formula; case; functional; remark; E_elec(S = 3/2) − E_elec(S = 5/2) [eV]
gaseous FeO(OH)2⁻; sextet, anion of: dihydroxooxoiron; ωB97M-V//ωB97X-D3(BJ); -; 0.24
gaseous FeCl; name: iron monochloride; B2GP-PLYP-D3(BJ)//ωB97X-D3(BJ); "the quartet is spin-contaminated, so the true gap may differ much; a ground state's spin is unsure"; 0.32
gaseous Mo(CO)(PH3)⁺; sextet, cation of: carbonyl(phosphine)molybdenum; r²SCAN-D4//ωB97X-D3(BJ); -; 0.26
gaseous ReMe⁻; sextet, anion of: methylrhenium; ωB97M-V//ωB97X-D3(BJ); the quartet is spin-contaminated, so the true gap may differ much; 0.57
gaseous MoCl(NCMe)2; name: bis(acetonitrile)chloromolybdenum; ωB97M-V//ωB97X-D3(BJ); -; 0.22
gaseous OsO⁺; sextet, cation of: osmium monoxide; B2GP-PLYP-D3(BJ)//ωB97X-D3(BJ); a ground state's spin is unsure; 0.34
gaseous FeF2(CO)2⁺; sextet, cation of: dicarbonyldifluoroiron; B2GP-PLYP-D3(BJ)//ωB97X-D3(BJ); a ground state's spin is unsure; 0.24
gaseous NbI⁻; sextet, anion of: niobium monoiodide; r²SCAN-D4//ωB97X-D3(BJ); a ground state's spin is unsure; 0.62
gaseous MoH2⁻; sextet, anion of: molybdenum dihydride; ωB97M-V//ωB97X-D3(BJ); the quartet is spin-contaminated, so the true gap may differ much; 0.55
gaseous FeS⁺; sextet, cation of: iron monosulfide; PBE0-D3(BJ)//ωB97X-D3(BJ); "the quartet is spin-contaminated, so the true gap may differ much; a ground state's spin is unsure"; 0.22
gaseous Fe(allyl); name: (allyl)iron; B2GP-PLYP-D3(BJ)//ωB97X-D3(BJ); a ground state's spin is unsure; 0.61
gaseous CoCl2(NH2)⁺; sextet, cation of: amidodichlorocobalt; PBE0-D3(BJ)//ωB97X-D3(BJ); the quartet is spin-contaminated, so the true gap may differ much; 0.48